Calculated properties

compound & case & functional & result \\
\hline
an isolated pair of neutral Al and Sb atoms & lowest electronic state found, spin-unrestricted & scalar-relativistic r2SCAN & mean-square total spin ⟨S²⟩ at a distance of 2 Å 0.00; mean-square total spin ⟨S²⟩ at a distance of 2.2 Å 2.01; mean-square total spin ⟨S²⟩ at a distance of 2.4 Å 2.01 \\
an isolated pair of neutral Ni and Bi atoms & lowest electronic state found, spin-unrestricted & scalar-relativistic r2SCAN & mean-square total spin ⟨S²⟩ at a distance of 0.8 Å 0.76; mean-square total spin ⟨S²⟩ at a distance of 0.9 Å 0.76; mean-square total spin ⟨S²⟩ at a distance of 1 Å 0.76; mean-square total spin ⟨S²⟩ at a distance of 1.1 Å 0.76; mean-square total spin ⟨S²⟩ at a distance of 1.2 Å 0.76; mean-square total spin ⟨S²⟩ at a distance of 1.3 Å 3.76 \\
an isolated pair of neutral Al and Co atoms & lowest electronic state found, spin-unrestricted & scalar-relativistic r2SCAN & mean-square total spin ⟨S²⟩ at a distance of 1.6 Å 2.10; mean-square total spin ⟨S²⟩ at a distance of 1.8 Å 2.22; mean-square total spin ⟨S²⟩ at a distance of 2 Å 2.15 \\
Cl–Hf pair (neutral atoms, isolated) & lowest-energy state found, separate α and β spatial orbitals & scalar-relativistic r2SCAN & mean-square total spin ⟨S²⟩ at a distance of 0.3 Å 0.75; mean-square total spin ⟨S²⟩ at a distance of 0.35 Å 0.76; mean-square total spin ⟨S²⟩ at a distance of 0.4 Å 0.75; mean-square total spin ⟨S²⟩ at a distance of 0.45 Å 0.75; mean-square total spin ⟨S²⟩ at a distance of 0.5 Å 0.75; mean-square total spin ⟨S²⟩ at a distance of 0.6 Å 0.75 \\
Nb–Re pair (neutral atoms, isolated) & lowest-energy state found, separate α and β spatial orbitals & scalar-relativistic r2SCAN & mean-square total spin ⟨S²⟩ at a distance of 0.8 Å 0.72; mean-square total spin ⟨S²⟩ at a distance of 0.9 Å 0.35; mean-square total spin ⟨S²⟩ at a distance of 1 Å 0.22; mean-square total spin ⟨S²⟩ at a distance of 1.1 Å 0.25; mean-square total spin ⟨S²⟩ at a distance of 1.2 Å 0.28; mean-square total spin ⟨S²⟩ at a distance of 1.3 Å 0.29 \\
an isolated pair of neutral Be and Cl atoms & lowest electronic state found, spin-unrestricted & scalar-relativistic r2SCAN & mean-square total spin ⟨S²⟩ at a distance of 0.07 Å 3.75; mean-square total spin ⟨S²⟩ at a distance of 0.1 Å 3.75; mean-square total spin ⟨S²⟩ at a distance of 0.125 Å 0.76; mean-square total spin ⟨S²⟩ at a distance of 0.15 Å 0.75; mean-square total spin ⟨S²⟩ at a distance of 0.2 Å 0.75; mean-square total spin ⟨S²⟩ at a distance of 0.25 Å 0.75 \\
an isolated pair of neutral Sc atoms & lowest electronic state found, spin-unrestricted & scalar-relativistic r2SCAN & mean-square total spin ⟨S²⟩ at a distance of 1.8 Å 0.00; mean-square total spin ⟨S²⟩ at a distance of 2 Å 6.03; mean-square total spin ⟨S²⟩ at a distance of 2.2 Å 6.13 \\
Mo–Te pair (neutral atoms, isolated) & lowest-energy state found, separate α and β spatial orbitals & scalar-relativistic r2SCAN & mean-square total spin ⟨S²⟩ at a distance of 0.35 Å 2.02; mean-square total spin ⟨S²⟩ at a distance of 0.4 Å 2.02; mean-square total spin ⟨S²⟩ at a distance of 0.45 Å 2.32; mean-square total spin ⟨S²⟩ at a distance of 0.5 Å 12.02; mean-square total spin ⟨S²⟩ at a distance of 0.6 Å 2.01; mean-square total spin ⟨S²⟩ at a distance of 0.7 Å 0.00 \\
He–Al pair (neutral atoms, isolated) & lowest-energy state found, separate α and β spatial orbitals & scalar-relativistic r2SCAN & mean-square total spin ⟨S²⟩ at a distance of 1.2 Å 0.77; mean-square total spin ⟨S²⟩ at a distance of 1.3 Å 0.77; mean-square total spin ⟨S²⟩ at a distance of 1.4 Å 0.77; mean-square total spin ⟨S²⟩ at a distance of 1.5 Å 0.77; mean-square total spin ⟨S²⟩ at a distance of 1.6 Å 0.77; mean-square total spin ⟨S²⟩ at a distance of 1.8 Å 0.77 \\
Mn–Hf pair (neutral atoms, isolated) & lowest-energy state found, separate α and β spatial orbitals & scalar-relativistic r2SCAN & mean-square total spin ⟨S²⟩ at a distance of 0.7 Å 0.75; mean-square total spin ⟨S²⟩ at a distance of 0.8 Å 0.75; mean-square total spin ⟨S²⟩ at a distance of 0.9 Å 0.75; mean-square total spin ⟨S²⟩ at a distance of 1 Å 0.75; mean-square total spin ⟨S²⟩ at a distance of 1.1 Å 0.75; mean-square total spin ⟨S²⟩ at a distance of 1.2 Å 0.75 \\
Na–Cl pair (neutral atoms, isolated) & lowest-energy state found, separate α and β spatial orbitals & scalar-relativistic r2SCAN & mean-square total spin ⟨S²⟩ at a distance of 0.9 Å 0.00; mean-square total spin ⟨S²⟩ at a distance of 1 Å 0.00; mean-square total spin ⟨S²⟩ at a distance of 1.1 Å 0.00; mean-square total spin ⟨S²⟩ at a distance of 1.2 Å 0.00; mean-square total spin ⟨S²⟩ at a distance of 1.3 Å 0.00; mean-square total spin ⟨S²⟩ at a distance of 1.4 Å 0.00 \\
Al–S pair (neutral atoms, isolated) & lowest-energy state found, separate α and β spatial orbitals & scalar-relativistic r2SCAN & mean-square total spin ⟨S²⟩ at a distance of 1.5 Å 0.75; mean-square total spin ⟨S²⟩ at a distance of 1.6 Å 0.75; mean-square total spin ⟨S²⟩ at a distance of 1.8 Å 0.76 \\
Ne–Cu pair (neutral atoms, isolated) & lowest-energy state found, separate α and β spatial orbitals & scalar-relativistic r2SCAN & mean-square total spin ⟨S²⟩ at a distance of 0.15 Å 0.75; mean-square total spin ⟨S²⟩ at a distance of 0.2 Å 0.76; mean-square total spin ⟨S²⟩ at a distance of 0.25 Å 0.76; mean-square total spin ⟨S²⟩ at a distance of 0.3 Å 0.76; mean-square total spin ⟨S²⟩ at a distance of 0.35 Å 0.76; mean-square total spin ⟨S²⟩ at a distance of 0.4 Å 0.76 \\
Zn–Ag pair (neutral atoms, isolated) & lowest-energy state found, separate α and β spatial orbitals & scalar-relativistic r2SCAN & mean-square total spin ⟨S²⟩ at a distance of 1.3 Å 0.76; mean-square total spin ⟨S²⟩ at a distance of 1.4 Å 0.76; mean-square total spin ⟨S²⟩ at a distance of 1.5 Å 0.76; mean-square total spin ⟨S²⟩ at a distance of 1.6 Å 0.76; mean-square total spin ⟨S²⟩ at a distance of 1.8 Å 0.76; mean-square total spin ⟨S²⟩ at a distance of 2 Å 0.77 \\
Mn–Te pair (neutral atoms, isolated) & lowest-energy state found, separate α and β spatial orbitals & scalar-relativistic r2SCAN & mean-square total spin ⟨S²⟩ at a distance of 2.2 Å 8.87 \\
Rb–Cs pair (neutral atoms, isolated) & lowest-energy state found, separate α and β spatial orbitals & scalar-relativistic r2SCAN & mean-square total spin ⟨S²⟩ at a distance of 0.8 Å 0.00; mean-square total spin ⟨S²⟩ at a distance of 0.9 Å 0.00; mean-square total spin ⟨S²⟩ at a distance of 1 Å 0.00; mean-square total spin ⟨S²⟩ at a distance of 1.1 Å 0.41; mean-square total spin ⟨S²⟩ at a distance of 1.2 Å 2.01; mean-square total spin ⟨S²⟩ at a distance of 1.3 Å 1.00 \\
I–Bi pair (neutral atoms, isolated) & lowest-energy state found, separate α and β spatial orbitals & scalar-relativistic r2SCAN & mean-square total spin ⟨S²⟩ at a distance of 0.4 Å 2.01; mean-square total spin ⟨S²⟩ at a distance of 0.45 Å 2.01; mean-square total spin ⟨S²⟩ at a distance of 0.5 Å 2.00; mean-square total spin ⟨S²⟩ at a distance of 0.6 Å 1.01; mean-square total spin ⟨S²⟩ at a distance of 0.7 Å 2.00; mean-square total spin ⟨S²⟩ at a distance of 0.8 Å 6.03 \\
an isolated pair of neutral Ca and Sn atoms & lowest electronic state found, spin-unrestricted & scalar-relativistic r2SCAN & mean-square total spin ⟨S²⟩ at a distance of 0.25 Å 1.00; mean-square total spin ⟨S²⟩ at a distance of 0.3 Å 0.00; mean-square total spin ⟨S²⟩ at a distance of 0.35 Å 2.00; mean-square total spin ⟨S²⟩ at a distance of 0.4 Å 2.01; mean-square total spin ⟨S²⟩ at a distance of 0.45 Å 2.01; mean-square total spin ⟨S²⟩ at a distance of 0.5 Å 2.01 \\
an isolated pair of neutral H and Ti atoms & lowest electronic state found, spin-unrestricted & scalar-relativistic r2SCAN & mean-square total spin ⟨S²⟩ at a distance of 1.2 Å 3.76; mean-square total spin ⟨S²⟩ at a distance of 1.3 Å 3.76; mean-square total spin ⟨S²⟩ at a distance of 1.4 Å 3.76 \\
an isolated pair of neutral F and Ar atoms & lowest electronic state found, spin-unrestricted & scalar-relativistic r2SCAN & mean-square total spin ⟨S²⟩ at a distance of 2.4 Å 0.75 \\
N–Ag pair (neutral atoms, isolated) & lowest-energy state found, separate α and β spatial orbitals & scalar-relativistic r2SCAN & mean-square total spin ⟨S²⟩ at a distance of 1 Å 2.00; mean-square total spin ⟨S²⟩ at a distance of 1.1 Å 2.00; mean-square total spin ⟨S²⟩ at a distance of 1.2 Å 2.01; mean-square total spin ⟨S²⟩ at a distance of 1.3 Å 2.01; mean-square total spin ⟨S²⟩ at a distance of 1.4 Å 2.01; mean-square total spin ⟨S²⟩ at a distance of 1.5 Å 2.01 \\
Na–Tl pair (neutral atoms, isolated) & lowest-energy state found, separate α and β spatial orbitals & scalar-relativistic r2SCAN & mean-square total spin ⟨S²⟩ at a distance of 1.2 Å 2.02; mean-square total spin ⟨S²⟩ at a distance of 1.3 Å 2.01; mean-square total spin ⟨S²⟩ at a distance of 1.4 Å 2.01; mean-square total spin ⟨S²⟩ at a distance of 1.5 Å 2.01; mean-square total spin ⟨S²⟩ at a distance of 1.6 Å 2.01; mean-square total spin ⟨S²⟩ at a distance of 1.8 Å 2.01 \\
Ar–Pb pair (neutral atoms, isolated) & lowest-energy state found, separate α and β spatial orbitals & scalar-relativistic r2SCAN & mean-square total spin ⟨S²⟩ at a distance of 0.7 Å 2.01; mean-square total spin ⟨S²⟩ at a distance of 0.8 Å 2.01; mean-square total spin ⟨S²⟩ at a distance of 0.9 Å 2.01; mean-square total spin ⟨S²⟩ at a distance of 1 Å 2.01; mean-square total spin ⟨S²⟩ at a distance of 1.1 Å 2.01; mean-square total spin ⟨S²⟩ at a distance of 1.2 Å 2.01 \\
Br–La pair (neutral atoms, isolated) & lowest-energy state found, separate α and β spatial orbitals & scalar-relativistic r2SCAN & mean-square total spin ⟨S²⟩ at a distance of 0.3 Å 0.00; mean-square total spin ⟨S²⟩ at a distance of 0.35 Å 2.00; mean-square total spin ⟨S²⟩ at a distance of 0.4 Å 2.01; mean-square total spin ⟨S²⟩ at a distance of 0.45 Å 2.00; mean-square total spin ⟨S²⟩ at a distance of 0.5 Å 0.00; mean-square total spin ⟨S²⟩ at a distance of 0.6 Å 12.02 \\
Al–Ir pair (neutral atoms, isolated) & lowest-energy state found, separate α and β spatial orbitals & scalar-relativistic r2SCAN & mean-square total spin ⟨S²⟩ at a distance of 0.6 Å 2.02; mean-square total spin ⟨S²⟩ at a distance of 0.7 Å 2.02; mean-square total spin ⟨S²⟩ at a distance of 0.8 Å 2.01; mean-square total spin ⟨S²⟩ at a distance of 0.9 Å 2.01; mean-square total spin ⟨S²⟩ at a distance of 1 Å 0.00; mean-square total spin ⟨S²⟩ at a distance of 1.1 Å 0.01 \\
Li–Si pair (neutral atoms, isolated) & lowest-energy state found, separate α and β spatial orbitals & scalar-relativistic r2SCAN & mean-square total spin ⟨S²⟩ at a distance of 1.2 Å 0.77; mean-square total spin ⟨S²⟩ at a distance of 1.3 Å 0.77; mean-square total spin ⟨S²⟩ at a distance of 1.4 Å 3.75; mean-square total spin ⟨S²⟩ at a distance of 1.5 Å 3.75; mean-square total spin ⟨S²⟩ at a distance of 1.6 Å 3.75; mean-square total spin ⟨S²⟩ at a distance of 1.8 Å 3.75 \\
an isolated pair of neutral As and Pt atoms & lowest electronic state found, spin-unrestricted & scalar-relativistic r2SCAN & mean-square total spin ⟨S²⟩ at a distance of 0.8 Å 0.75; mean-square total spin ⟨S²⟩ at a distance of 0.9 Å 0.75; mean-square total spin ⟨S²⟩ at a distance of 1 Å 3.76; mean-square total spin ⟨S²⟩ at a distance of 1.1 Å 3.76; mean-square total spin ⟨S²⟩ at a distance of 1.2 Å 0.76; mean-square total spin ⟨S²⟩ at a distance of 1.3 Å 0.76 \\
Kr–Mo pair (neutral atoms, isolated) & lowest-energy state found, separate α and β spatial orbitals & scalar-relativistic r2SCAN & mean-square total spin ⟨S²⟩ at a distance of 3.5 Å 12 \\
B–Pt pair (neutral atoms, isolated) & lowest-energy state found, separate α and β spatial orbitals & scalar-relativistic r2SCAN & mean-square total spin ⟨S²⟩ at a distance of 0.2 Å 3.75; mean-square total spin ⟨S²⟩ at a distance of 0.25 Å 3.75; mean-square total spin ⟨S²⟩ at a distance of 0.3 Å 0.76; mean-square total spin ⟨S²⟩ at a distance of 0.35 Å 0.76; mean-square total spin ⟨S²⟩ at a distance of 0.4 Å 0.76; mean-square total spin ⟨S²⟩ at a distance of 0.45 Å 0.76 \\
Mg–Ti pair (neutral atoms, isolated) & lowest-energy state found, separate α and β spatial orbitals & scalar-relativistic r2SCAN & mean-square total spin ⟨S²⟩ at a distance of 1 Å 6.15; mean-square total spin ⟨S²⟩ at a distance of 1.1 Å 6.17; mean-square total spin ⟨S²⟩ at a distance of 1.2 Å 6.19; mean-square total spin ⟨S²⟩ at a distance of 1.3 Å 6.22; mean-square total spin ⟨S²⟩ at a distance of 1.4 Å 6.24; mean-square total spin ⟨S²⟩ at a distance of 1.5 Å 6.02 \\
Al–Mn pair (neutral atoms, isolated) & lowest-energy state found, separate α and β spatial orbitals & scalar-relativistic r2SCAN & mean-square total spin ⟨S²⟩ at a distance of 0.15 Å 0.00; mean-square total spin ⟨S²⟩ at a distance of 0.2 Å 0.00; mean-square total spin ⟨S²⟩ at a distance of 0.25 Å 0.00; mean-square total spin ⟨S²⟩ at a distance of 0.3 Å 0.00; mean-square total spin ⟨S²⟩ at a distance of 0.35 Å 0.00; mean-square total spin ⟨S²⟩ at a distance of 0.4 Å 0.00 \\
Ge–Sn pair (neutral atoms, isolated) & lowest-energy state found, separate α and β spatial orbitals & scalar-relativistic r2SCAN & mean-square total spin ⟨S²⟩ at a distance of 1.3 Å 0.00; mean-square total spin ⟨S²⟩ at a distance of 1.4 Å 0.00; mean-square total spin ⟨S²⟩ at a distance of 1.5 Å 0.00; mean-square total spin ⟨S²⟩ at a distance of 1.6 Å 0.00; mean-square total spin ⟨S²⟩ at a distance of 1.8 Å 0.00; mean-square total spin ⟨S²⟩ at a distance of 2 Å 2.01 \\